Calculated properties

With r2SCAN+rVV10//rev-vdW-DF2, we obtain for the reaction Al(CH3CH(CH2)CH3)3F* → Al(CH3CH(CH2)CH3)2F* + CH3CH(CH2)CH3* on Al/Ir-terminated IrAl(110) (remark: the same calculation in rev-vdW-DF2 missed its lab check; a bond is so stretched that an adsorbate may be little more than its pieces; the path may not begin at the reactant's pose; DFT didn't follow the whole path) an activation barrier from the adsorbed reactant of 0.58 eV.
With rev-vdW-DF2, we obtain for substitutional defect Mg_S in an unsupported 2H-MoS2 sheet one monolayer thick (remark: not checked against measurements) a formation energy when neutral (from hcp Mg and α-S) of 2.78 eV.
With PBEsol on HSE06 geometries, we obtain for an Ir dopant on an Al site in AlN (aluminum nitride) (charge +1, spin 1/2, about C1 symmetry, nucleus: Ir with 4 N at 1.97 to 2.06 Å, part of the defect and with the most spin) a net spin on the atom (in its Voronoi cell) of 0.507 electrons.
Calculations on substitutional S on the O site near the interface of amorphous HfO2 on monolayer MoS2 (a-HfO2 side, 1.4 Å from interface 2, site with 3 Hf nearest neighbors) with HSE06+D3(BJ) (remark: one site in one model; one charge is only metastable; the glass itself may hold the carrier; includes a wider rearrangement of the stack; not converged with the cell's size; an unsure charge correction; its depth differs with its charge; this method missed its lab check) yield a transition level above valence band of monolayer MoS2 (+5/+4) of -0.10 eV, a transition level below conduction band of monolayer MoS2 (+5/+4) of 2.22 eV, a transition level above valence band of amorphous HfO2 (+5/+4) of 0.80 eV and a transition level below conduction band of amorphous HfO2 (+5/+4) of 4.75 eV.
With LAK on r2SCAN geometries, we obtain for an O atom (bonded to 2 In and 1 Ga; 3.46 Å from the defect) at an O vacancy with one H 3.5 Å away (charge -1; as H on metal; the missing O was bonded to 1 In and 3 Zn; the metals nearest to the vacant site are In at 1.6 Å, In at 1.8 Å, Zn at 2.0 Å, Zn at 3.6 Å and In at 3.9 Å) in amorphous InGaZnO4 (cooled at 270 K/ps) (remark: such values missed their lab check; a learned potential made the glass; metals trap two of the electrons, and in HSE06 such forms are almost never as stable as charge +1; includes a lasting rearrangement of the glass) a quadrupole coupling C_Q of ¹⁷O of 4.27 MHz.
Calculations on Mo on Ga's site in zinc-blende GaP [F-43m] (charge -1, atom: Ga with 4 P at 2.36 to 2.37 Å, 3.8 Å from the defect) with HSE06 ΔSCF on r2SCAN geometries (remark: such values missed their lab check, which had only other elements; one k-point can split like atoms by about 0.3 eV) yield a core-level Ga 2p binding-energy shift (relative to the perfect crystal) of -0.46 eV.
Calculations on a pair made of substitutional C and a N interstitial defect in Si (silicon) (net magnetization 1 μB (q = 0), 0 μB (q = -1)) with HSE06 yield a mass-weighted displacement ΔQ between the charge states (0/-1) of 1.26 amu^½ Å and a largest displacement of an atom between the charge states (0/-1) of 0.18 Å.
Calculations on N_Si near the interface of SiO2 with the polar (0001) and (000-1) faces of 4H-SiC (SiC side of interface 2 between C-face 4H-SiC(000-1) and SiO2, depth 0.6 Å, site with bonds to 4 C) with HSE06 (remark: one site in one model) yield a net spin moment (charge state +3) of 0.00 μB, a length of the N atom's shortest bond, to C (charge state +3) of 1.231 Å and an intrinsic atomic orbital (IAO) charge of the N atom (charge state +3) of -0.04 e.
Calculations on an M-phase (P21/c) Hf0.5Zr0.5O2 (111) film with 5 layers of metal ions and vacuum on both sides (alternating Hf/Zr layers, coverage of 3 HCl per 49 Å² surface cell on each side) with r2SCAN+rVV10 (remark: the same calculation in HSE06 missed its lab check; sensitive to the arrangement of H; the k-mesh can miss a band edge) yield an ionisation energy (from the bulk band edge, mean of both faces) of 9.05 eV.
Calculations on an In atom (bonded to 5 O; 3.91 Å from the defect) at interstitial H (charge -1; as H on metal; nearest metals In at 2.0 Å, In at 2.1 Å, In at 2.4 Å, In at 2.8 Å and In at 3.3 Å) in amorphous In2O3 with HSE06 on r2SCAN geometries (remark: such values missed their lab check, which had only other elements; a learned potential made the glass; usually not the lowest form at this charge) yield a quadrupole coupling C_Q of ¹¹⁵In of -326 MHz.
With RPBE on rescaled r2SCAN geometries, we obtain for an unsupported (10-11) film with a thickness of 0.63 nm, made of Re (rhenium) [#194] (6 atomic layers thick, outermost Re layer on each side 0.35 Å from the subsurface layer before relaxation) (remark: not checked against measurements) an excess energy over the bulk crystal (0 K) of 0.938 eV/atom and an excess energy per nominal surface area (0 K) of 3.17 J/m².
With rev-vdW-DF2, we obtain for the band of the O-H stretch of hydrogen-bonded OH bonded to Si (one mode per cell) at the reacting site after the step O-H* + O-HfBr3* → (O)2HfBr2* + HBr (earlier: HfBr4 binds at O-H and loses Br as HBr) on amorphous SiO2 slab bearing 4.1 OH per square nanometer of surface (1.5 nm² per periodic cell) (remark: not checked against measurements; one small patch, and a learned potential made the glass; the product may have lower forms) an infrared intensity (per cell, field normal to the surface) of 1.1 km/mol.
With rev-vdW-DF2, we obtain for an ordered monolayer of the carboxylic acid C12H24O3 (R-COOH → RCOO* + ½ H2, R = 11-hydroxyundecyl) on bare Pt(111) (5 molecules per nm², 1 per cell) (remark: this kind of calculation missed its lab check) a monolayer thickness (from the uncoated surface's top atom to the molecules', not counting H) of 15.4 Å.
Calculations on the reaction Mo(N(CH3)2)4* + H* → Mo(N(CH3)2)3* + HN(CH3)2* on Mo(321) precovered with 10.8 H per nm² (slab cell with a surface area of 1.67 nm²) with harmonic transition-state theory on r2SCAN+rVV10//rev-vdW-DF2 (remark: the same calculation in rev-vdW-DF2 missed its lab check on clean surfaces' barriers; only an estimate, as no saddle converged; may be too fast, as any rise to the separated fragments isn't counted) yield a log10 of the forward rate constant in s⁻¹ (200 °C, per site at unit coverages) of 2.8, a log10 of the forward rate constant in s⁻¹ (300 °C, per site at unit coverages) of 4.8 and a log10 of the forward rate constant in s⁻¹ (400 °C, per site at unit coverages) of 6.2.
With r2SCAN, we obtain for interfacial diffusion of Au along the Ti-terminated Rh(111)–TiN(111) coincidence boundary (16:13 coincidence cell, rotation angle 13.9°, TiN strained by -0.4% and -0.4%) (remark: this method missed its lab check; an idealized interface) an energy of the substitutional Au above the most stable state of Au there of 0.00 eV.
With r2SCAN, we obtain for the recoil ejection of O from the surface of initially bare Cu(111), then modified (added O: 13.7 per nm²) (kick along the outward normal to the O atom, which has 3 O-Cu bonds to the surface and is outermost, 0.66 nm² cell at 0 K) a mean length of its O-Cu bonds to the surface (before the kick) of 1.81 Å, a Bader charge of the kicked O (before the kick) of -1.02 e and a mean Bader charge of the Cu bonded to it (before the kick) of 0.62 e.
With binary-encounter-Bethe (BEB) theory on G0W0 levels//ωB97X-D3(BJ), we obtain for gaseous Ru(EtCp)Et(CO)2 (name: dicarbonyl(ethyl)(ethylcyclopentadienyl)ruthenium) (remark: not checked against measurements) a peak total electron-impact ionization cross section of 36.3 Å² and an electron energy at the peak of the ionization cross section of 76 eV.
Calculations on the step HCHO* → CH2* + O* on p-cymene-precovered Ru(0001) (0.6 p-cymene/nm²) (1.59 nm² cell, cymene: p-cymene) with RPBE//rev-vdW-DF2 (remark: not checked against measurements) yield a reaction energy (each species adsorbed separately) of -1.04 eV.
With TASK on r2SCAN geometries, we obtain for heavily Bi-doped In2O3 (Ia-3) with 3.12% substitution on the In sublattice (9.5×10²⁰ cm⁻³) (neutral dopants periodically arranged on sites of symmetry -3 with 6-fold oxygen coordination, undoped lattice constants from r2SCAN, SOC omitted) (remark: not checked against measurements; another form is close in energy, and other methods may prefer it) a shift on doping of the lowest level into which the valence band edge splits of -0.045 eV, a spectral weight of the lowest level into which the valence band edge splits of 51 %, a shift on doping of the second-lowest level into which the valence band edge splits of 0.004 eV and a spectral weight of the second-lowest level into which the valence band edge splits of 46 %.
With LAK ΔSCF on r2SCAN geometries, we obtain for a Ga atom (neighbours O at 1.80, 1.84, 1.88 and 1.90 Å; nearest metal Zn at 3.11 Å) in gallium zinc oxide (amorphous, 1 Ga per 2 Zn) (undefected host, quenched structure no. 5) (remark: not checked against measurements; a learned potential made the glass) a core-level Ga 2p binding-energy shift (relative to its element's mean in the defect-free film) of -0.21 eV.
With binary-encounter-Bethe (BEB) theory on G0W0 levels//ωB97X-D3(BJ), we obtain for gaseous Zn(OtBu)2 (name: bis(tert-butoxo)zinc) (remark: not checked against measurements) a total electron-impact ionization cross section at 70 eV of 28.8 Å², a total electron-impact ionization cross section at 100 eV of 28.7 Å², a total electron-impact ionization cross section at 200 eV of 23.6 Å², a total electron-impact ionization cross section at 500 eV of 14.5 Å² and a total electron-impact ionization cross section at 1000 eV of 8.97 Å².
Calculations on an O atom (neighbours Ga at 1.84 Å (which has 3 O), Ga at 1.86 Å (4 O), Zn at 2.05 Å (5 O); 2.75 Å from the defect) at an O vacancy holding one H (charge 0; as H on metal; the missing O was bonded to 2 Ga and 1 Zn; nearest metals Ga at 1.7 Å, Ga at 1.9 Å, Zn at 2.6 Å, Ga at 3.0 Å and Ga at 3.2 Å) in amorphous 1:2:1 indium-gallium-zinc oxide with HSE06 on r2SCAN geometries (remark: a learned potential made the glass; it may ionize in a larger cell; this form is never the stable one in HSE06) yield a net s spin on the atom (in its PAW sphere) of 0.005 electrons and a net p spin on the atom (in its PAW sphere) of 0.050 electrons.
Calculations on a Pt dopant on a Si site in 4H-silicon carbide (4H polytype, charge -2, spin 1, on the hexagonal site of Si, about C3v symmetry, nucleus: C with 4 Si at 1.86 to 1.90 Å, 4.78 Å from the atom with the most spin, mean of 3 alike) with PBEsol on HSE06 geometries (remark: the ground state is unsure; a mean over unlike nuclei or directions) yield an isotropic ¹³C hyperfine coupling a of 2.43 MHz, an axial ¹³C hyperfine coupling b (A∥ = a + 2b) of 0.29 MHz and a net spin on the atom (in its Voronoi cell) of 0.005 electrons.
Calculations on a Hf atom (bonded to 4 N, and to Si and Ni of the surface) of intact adsorbed Hf(NMe2)4 on bare NiSi(010), in the setting Pnma, whose b is the shortest axis (coverage 0.44 per nm²) with r2SCAN+rVV10 (remark: the thin slab distorts; the surface is metastable, as it has a lower form; partly dissociated, with a bond stretched by over 18%) yield a shortest bond length Hf-N of 2.04 Å, a longest bond length Hf-N of 2.41 Å, a bond length Hf-Si (to the surface) of 2.96 Å, a bond length Hf-Ni (to the surface) of 2.99 Å and a height above the adsorbate-free surface's top heavy atom of 2.2 Å.